Computed values

formula; space group; system; theory; net magnetic moment [μB per atom]
lithium iridate; #12; under uniaxial strain of +2% in the [001] direction; PBEsol; 0.17